{"compound": "amorphous InGaZnO4 (a-InGaZnO4)", "system": "O atom (bonded to 3 In at 2.08 to 2.13 Å), defect-free, quenched sample 6", "method": "DFT (r2SCAN)", "remark": "such values missed their lab check; a learned potential made the glass", "C_Q(¹⁷O) [MHz]": 5.23, "asymmetry parameter of the nuclear quadrupole interaction": 0.35}